* tetragonal Ta$_8$W [I4/mmm]: PBEsol+SOC phonon energy below which half of the resistivity at 77 K lies 13 meV
* Ti2In2N [R-3m]: r²SCAN phonon energy below which half of the resistivity at 77 K lies 16 meV
* rhombohedral Ca$_3$Ag$_2$Al$_7$ [R$\bar{3}$m]: r²SCAN phonon energy below which half of the resistivity at 77 K lies 18 meV
* orthorhombic BaIn [Cmcm]: r²SCAN phonon energy below which half of the resistivity at 77 K lies 8.3 meV